freestanding (100)-oriented antipolar Pbca HfO2 thin film with a thickness of 6 cation layers, +3% biaxially strained bare slab, indexed to a 10.0 × 5.2 × 5.0 Å cell | LDA on r2SCAN+rVV10 geometries (remark: not checked against measurements) | energy of the bulk counterpart under the same strain above the strain-free bulk P21/c phase: 145.1 meV per cation
clean Ru(0001), surface Ru atom (bonded to 2 H and 9 Ru; level with the adsorbate-free surface's top heavy atom) beside the adsorbed product of the step SiH2* → SiH* + H* (earlier: SiH4 dissociates at its bond to H, then the fragment gives H to the face), adsorption density 0.99 nm⁻² | r2SCAN on r2SCAN+rVV10 geometries (remark: one H had left the Si atom beforehand, which the equation doesn't show; the product may have lower forms) | atoms-in-molecules (AIM) charge on Ru in the ground state: 0.09 e | final-state partial charge on Ru from Bader analysis, including the charge of the core hole: -0.21 e
AuAl2 (Fm-3m), C on Au's site | PBEsol + defect scattering theory (remark: not checked against measurements; spin-orbit coupling would change it; another form has nearly the same energy) | dilute-limit defect resistivity per at.%: 12.5 μΩ cm per at.%
(110)-oriented silicon in which every top surface atom carries one H atom, etch step (*Si)(*SiH)2SiF + HF(g) + HF(g) → (*Si)(*SiH)SiF2 + *SiH2 + HF(g) (HF breaking the Si-Si chain bond, with a second HF as the proton's relay), lateral cell size: 1.25 nm² | transition-state theory on r2SCAN+rVV10 (remark: this method missed its lab check on barriers; a lower path may exist) | log10 k (k in s⁻¹, reaction from the adsorbed state, 25 °C): -19.7 | log10 k (k in s⁻¹, reaction from the adsorbed state, 250 °C): -6.4 | log10 k (k in s⁻¹, reaction from the adsorbed state, 600 °C): 0.6
Rh(EtCp) adsorbed on Rh(211) | RPBE//rev-vdW-DF2 (remark: the same calculation in rev-vdW-DF2 missed its lab check) | formation energy (reference species: Rh(s), CH4(g), H2(g)): 7.07 eV
underdense amorphous InGaZnO4 of density 4.75 g/cm³, O atom (bonded to 1 Ga and 2 Zn; 3.80 Å from the defect) at interstitial H (charge +1; as a hydroxyl; nearest metals In at 2.5 Å, In at 2.5 Å, Zn at 2.6 Å, In at 2.7 Å and In at 2.7 Å) | HSE06 on r2SCAN geometries (remark: such values missed their lab check; a learned potential made the glass) | ¹⁷O quadrupole coupling constant (C_Q): 4.42 MHz
(In, P) co-doped anatase TiO2 (1 In_Ti + 1 P_Ti in 8 f.u.), lowest-energy configuration in the search, zero-stress geometry, symmetry Cm | r2SCAN+rVV10 (remark: not checked against measurements) | average bond length at the Ti sites: 1.933 Å | effective co-ordination number of titanium: 5.7 | average bond length at the In sites: 2.139 Å | effective co-ordination number of indium: 5.5 | average bond length at the P sites: 1.638 Å | effective co-ordination number of phosphorus: 4.7
gas-phase reaction WO2(NMe2)2 → WO2(NMe2) + NMe2 | CCSD(T)//PBE0-D3(BJ) (remark: not checked against measurements) | BDE_298: 370.1 kJ mol⁻¹
β-Si3N4(0001) with 6.0 OH and 6.0 NH per nm², reaction N-H* + RuO4 → N-RuO3(OH)*, 1.50 nm² cell, gas at 10 Pa | transition-state theory on HSE06-D3(BJ)//r2SCAN+rVV10 (remark: r2SCAN+rVV10 missed its lab check on sticking probabilities; a lower path may exist; the slab has a lower form; with estimated vibrations) | log10 of the first-order rate constant for reaction of the adsorbed species, in s⁻¹, at 250 °C: -10.6
fluorinated m-HfO2(-111) with 18.3 F/nm², reaction Hf* + 4 F* + 3 HCl(g) → Hf vacancy + HfFCl3(g) + 3 HF(g) at a top Hf atom (originally bonded to already come out onto the surface, 6.3 Å from its site, and has 6 F), rebuilt surface, 1.31 nm² simulation cell | RPBE//r2SCAN+rVV10 (remark: r2SCAN+rVV10 missed its lab check on which materials etch; the surface has many rebuilt forms, and lower ones may exist; the surface is metastable, as it has a lower form) | ΔE_rxn per atom removed (overall reaction): 1.70 eV
clean Cu(111), reaction HfCp(NMe2)3 → C11H22HfN3* + H* (by C-H scission; HfCp(NMe2)3 = (cyclopentadienyl)tris(dimethylamido)hafnium) at a full inhibitor layer of 1,3-dimethylimidazol-2-ylidene (bound by IMe → C5H7N2* + ½ H2; 3.4 per nm²), less one molecule per cell,, 1.48 nm² periodic slab model | optB88-vdW//r2SCAN+rVV10 (remark: not checked against measurements; a higher saddle may lie on the way; an unconfirmed saddle; the inhibitors move aside, over an unknown barrier) | energy of the transition state with respect to the separated reactants: 0.74 eV | energy barrier with respect to the adsorbed state: 1.86 eV | shift of the transition-state energy by the inhibitor, inhibited less uninhibited surface, each at its best site: 1.28 eV
dried amorphous SiO2, with strained, exposed Si and 1.4 free OH per nm², Cl atom (in AlCl2; bonded to Al) of reacted AlCl3 (split into AlCl2 (on O) and Cl (on Si)), coverage 0.69 per nm² | r2SCAN ΔSCF on r2SCAN+rVV10 geometries (remark: not checked against measurements; one small patch, and a learned potential made the glass; the surface is metastable, as it has a lower form; other products may be lower) | Cl 2p3/2 CLS vs. Al-bonded Cl in gas-phase AlCl3: -1.81 eV | initial-state term of ΔEB(Cl 2p3/2) relative to Cl attached to Al in AlCl3 gas: -1.02 eV | final-state contribution to the Cl 2p3/2 core-level shift relative to Cl bonded to Al in gas-phase AlCl3: -0.79 eV
Ni(iPr-dad)2 adsorbed on Ni/Si-terminated NiSi(111), iPr-dad: 1,4-diisopropyl-1,4-diazabutadiene | rev-vdW-DF2 (remark: this method missed its lab check) | ΔE_ads (negative for stable adsorption): -1.86 eV | formation energy referenced to solid Ni and gas-phase CH4, NH3 and H2: 13.89 eV
AlEt3 adsorbed on 4H-SiC(0001), with one OH on each top Si atom, non-dissociative adsorption, θ = 1.02 nm⁻² | RPBE-D3//r2SCAN+rVV10 (remark: not checked against measurements; an idealized termination; counts from the monomer, though the vapour can be largely dimers) | binding energy to the surface (negative if bound): -0.69 eV
one Hf atom on free-standing pristine monolayer 1H-WS2, at the transition state for passing through | r2SCAN+rVV10 | vertical distance from the sheet midplane: 0.51 Å | Bader charge on the Hf atom: 1.70 e | local magnetic moment on the Hf atom from Hirshfeld partitioning: 0.04 Bohr magnetons | total spin moment M_tot: 0 Bohr magnetons | shortest Hf-S distance: 2.33 Å | shortest Hf-W distance: 2.54 Å
clean C54-TiSi2(001), Cl atom (in C2H6AlCl; bonded to Al, and to Ti of the surface) of reacted AlMe2Cl (inserted into a surface bond), adsorption density 0.64 nm⁻² | RPBE ΔSCF on r2SCAN+rVV10 geometries (remark: not checked against measurements; the thin slab distorts; the surface is metastable, as it has a lower form; other products may be lower) | core-level Cl 2p3/2 binding-energy shift (relative to Cl bonded to Al in gaseous AlMe2Cl, after adding the adsorbate-free surface's work function): -2.49 eV
cubic TiC (Fm-3m, no. 225), cobalt diffusing interstitially | RPBE on r2SCAN geometries (remark: not checked against measurements) | migration energy for three-dimensional diffusion: 0.90 eV | formation energy of the highest transition state for Co migration, referenced to bulk Co: 6.32 eV
reaction GaCl2(PH3)(g) + e⁻ → GaCl(PH3)⁺(g) + Cl(g) + 2e⁻ | ωB97M-V//ωB97X-D3(BJ) (remark: not checked against measurements) | thermochemical threshold Eth(0 K): 10.63 eV
gaseous TaCl4Br, name: bromotetrachlorotantalum | binary-encounter-Bethe (BEB) theory on Hartree-Fock orbitals with an ωB97M-V threshold (remark: not checked against measurements; Hartree-Fock's electronic state may differ from DFT's) | total electron ionization cross section at 100 eV: 18.2 Å² | total electron ionization cross section at 200 eV: 14.2 Å² | total electron ionization cross section at 500 eV: 8.17 Å² | total electron ionization cross section at 1000 eV: 4.92 Å²
bare Mo(110), N atom (in C2H6N; bonded to 2 C, and to 2 Mo of the surface) of the adsorbed product of the step Ta(NMe2)5 → Ta(NMe2)4* + NMe2*, coverage 0.89 per nm² | r2SCAN+rVV10 (remark: the product may have lower forms) | r(N-C): 1.46 Å | closest N–Mo contact distance to the surface: 2.20 Å | longest N–Mo bond length to the surface: 2.24 Å | height above the topmost non-hydrogen atom of the adsorbate-free surface: 1.8 Å
V_Ge near the interface of a pseudomorphic Si0.5Ge0.5 epilayer on Si(001), at a depth of 4.9 Å in the Si0.5Ge0.5 from interface 1, with 2 Ge + 2 Si as nearest neighbors | DFT (r2SCAN) (remark: one site in one model; shallow levels aren't counted) | stable charge state at the VBM of Si0.5Ge0.5: 0.00 e | stable charge state at the CBM of Si0.5Ge0.5: -2 e
gaseous Si(OMe)2(OtBu), name: (tert-butoxo)dimethoxosilicon | ωB97M-V without VV10//ωB97X-D3(BJ) (remark: not checked against measurements) | electronic contribution to the mean static polarizability: 17.4 Å³
step in which adsorbed IrCl(CO)3 and adsorbed H react to give adsorbed Ir(CO)3 and adsorbed HCl on Ir(111) | harmonic transition-state theory on optB88-vdW//rev-vdW-DF2 (remark: the same calculation in rev-vdW-DF2 missed its lab check on barriers) | log₁₀(k1/s⁻¹), forward step, per site with θ = 1 for each adsorbed reactant, T = 200 °C: 2.1 | log₁₀(k1/s⁻¹), forward step, per site with θ = 1 for each adsorbed reactant, T = 300 °C: 4.2 | log₁₀(k1/s⁻¹), forward step, per site with θ = 1 for each adsorbed reactant, T = 400 °C: 5.6 | base-10 logarithm of the per-site reverse rate constant in s⁻¹ at 300 °C and unit coverages: 10.5
a-C:H with a hydrogen content of 36 at.% (simulation cell C96H54), one HF molecule, most favorable site in one cell, center to nearest glass atom 2.6 Å before insertion, shortest contact after insertion 1.90 Å for H–C | rev-vdW-DF2 on r2SCAN+rVV10 geometries (remark: not checked against measurements; the glass is a bond-switching model) | ΔE_sol (free gas → dissolved state, negative if exothermic): -0.57 eV
gas-phase reaction Rh(acnac)3 + NH3 → Rh(NH2)(acnac)2 + Hacnac, acnac: 4-methylamino-3-penten-2-onato | ωB97M(2)//PBE0-D3(BJ) (remark: not checked against measurements; the saddle lies below the separated products; the barrier from the reactants' complex may be much higher) | ΔH‡ (298 K), one step, relative to separated reactants: 63.7 kJ mol⁻¹
formation of Mo(BCl2O)Cl5 from MoOCl4 and BCl3 via gas-phase addition | transition-state theory with Eckart tunneling on ωB97M-V//ωB97X-D3(BJ) (remark: not checked against measurements; may be far slower at low pressure) | log10 of the ratio of reaction rate to collision rate at 100 °C in the high-pressure limit: -14.1 | log10 of the ratio of reaction rate to collision rate at 200 °C in the high-pressure limit: -12.4 | log10 of the ratio of reaction rate to collision rate at 300 °C in the high-pressure limit: -11.3 | log10 of the ratio of reaction rate to collision rate at 400 °C in the high-pressure limit: -10.5
oxygen at an interstitial site near the junction of orthorhombic-phase HfO2(100) and amorphous SiO2, 1.3 Å into the amorphous SiO2 from interface 1, bonded to 1 O + 1 Si at charge 0, bonded to 1 Hf + 1 Si at charge -2 | hybrid DFT (HSE06) (remark: one site in one model; this method missed its lab check) | ε(0/-2) − E_VBM (orthorhombic HfO2): 2.17 eV | transition level below conduction band of orthorhombic HfO2 (0/-2): 3.86 eV | E(0/-2) − EV, with EV of amorphous SiO2: 2.71 eV | thermodynamic transition level (0/-2), energy below the conduction band minimum of amorphous SiO2: 4.76 eV
clean Si(001)-2×1, strained by −3.0% in its plane, reaction As (adatom) + Si (top layer) → As (top layer) + Si (adatom) (an adatom's exchange into the top layer), 2.22 nm² cell | transition-state theory on RPBE//r2SCAN+rVV10 (remark: not checked against measurements; a bare dimer is flat rather than buckled in some state) | log k (base 10, s⁻¹), 400 °C: 5.6 | log k (base 10, s⁻¹), 600 °C: 7.2 | log k (base 10, s⁻¹), 800 °C: 8.3 | log k (base 10, s⁻¹), 1000 °C: 9.0
C at an interstitial site of the asymmetric 31° (-5 -3 4)/(-3 2 1) grain boundary in θ-CuAl2, site no. 50 of 95 in order of increasing energy from a machine-learning potential, 0.91 solutes per nm² | PBEsol + Landauer transport (remark: the same calculation in r2SCAN missed its lab check on pure metals' clean boundaries) | solute contribution to the specific grain boundary resistance: 0.115 fΩ m² | specific resistance: 1.05 fΩ m² | average electron reflection coefficient, incident from the (-5 -3 4) grain: 51.4 % | average electron reflection coefficient, incident from the (-3 2 1) grain: 49.8 % | Landauer conductance per unit area: 0.4836 ×10¹⁵ S/m²
surface step AlH(CH3)2F* + IrF5* → Al(CH3)2F* + IrHF5* on the Al/Ir-terminated (110) face of IrAl | harmonic transition-state theory on r2SCAN+rVV10//rev-vdW-DF2 (remark: the same calculation in rev-vdW-DF2 missed its lab check on barriers; a lower minimum than the products' lies just after the saddle; only an estimate, as no saddle converged) | base-10 logarithm of the per-site reverse rate constant in s⁻¹ at 300 °C and unit coverages: 13.1
gas-phase dissociative ionization e⁻ + HCOOMe → OCH3⁺ (rearranged) + HCO + 2 e⁻, parent molecule: methyl formate | B2GP-PLYP-D3(BJ)//ωB97X-D3(BJ) (remark: this method's mean absolute error is over its lab check's limit) | thermochemical threshold Eth(0 K): 11.36 eV
AlN(10-10), with one NH2 on each top Al and one H on each top N, band of the antisymmetric N-H stretch of hydrogen-bonded NH2 bonded to Al (one mode per cell) at the reacting site after the step N-H* + Hf(NMe2)4 → N-Hf(NMe2)3* + HNMe2, 0.9 nm² cell | r2SCAN+rVV10 (remark: not checked against measurements; noisy force constants; the product may have lower forms) | IR intensity per cell from the dynamic dipole normal to the surface: 5.7 km/mol